Simulation summary

Calculations on a (10-10)-oriented surface of Ta2V3Si (P6_3/mmc) (slab thickness = 12.7 Å) with DFT (PBEsol) yield a work function of 4.4 eV.

Calculations on a neutral gallium antisite on the tellurium site (next to 3 In) in In3GaTe2Se2 (P3m1) (32-atom simulation cell) with PBE+D3(BJ) yield a computed gap between filled and empty levels of 0.000 eV.

With DFT (PBEsol), we obtain for Ni3Sb4 (C2/m) a shortest distance between two atoms of 2.539 Å.

With MACE-MPA-0 (machine-learned potential), we obtain for a (100)-oriented surface of ScNbB2 (Pmn2_1) (slab thickness = 4.7 Å) a surface energy of 2.3 J/m2.

Calculations on the (100) surface of W2Mo3 (C2/m) (3.5 Å film) with DFT (PBE) yield a density of states within about 0.2 eV of the Fermi level of 1.077 states/eV per atom.

With DFT (r2SCAN), we obtain for TiGeO4 (I4_1/a) a computed band gap of 3.0 eV.

Calculations on tetragonal FeTe (P4/nmm) with r2SCAN+rVV10 yield a lattice constant a of 3.597 Å and a lattice constant c of 6.881 Å. In experiments on FeTe (P4/nmm), a = 3.822, c = 6.281 Å (tetragonal, polycrystal, 300 K, XRD Rietveld refinement).

With r2SCAN+rVV10, we obtain for a freestanding sheet of HfTiSe2Te2 (Pm) (N = 2 layers) a density of states within about 0.2 eV of the Fermi level of 0.267 states/eV per atom.

With PET-OMAD-S+D3(BJ) (machine-learned potential), we obtain for a (010)-oriented surface of Ga5As4Sb (Cm) (slab thickness = 8.1 Å) a surface energy of 0.9 J/m2.

Calculations on tellurium at the iodine position in AgI (I4/mmm) ((001)-oriented, in-plane biaxial strain of -0.8%, 1 of 16 sites doped) with DFT (PBE) (remark: doubtful: it includes the strain energy of another functional's geometry) yield a substitution energy of 1.0 eV.

Calculations on a (100)-oriented surface of O'3-NaNiO2 (C2/m) (slab thickness = 10.0 Å) with DFT (PBEsol) yield a density of states within about 0.2 eV of the Fermi level of 0.266 states/eV per atom, a spin polarisation near the Fermi level of -81.22 % and a largest spin moment on one atom of 0.656 μB.

With DFT (PBE), we obtain for Au substituting for Pt (site 3 of 3) in Ru5Pt3 (Pmm2) (16.7% Au) a density of states within about 0.4 eV of the Fermi level of 1.171 states/eV per atom.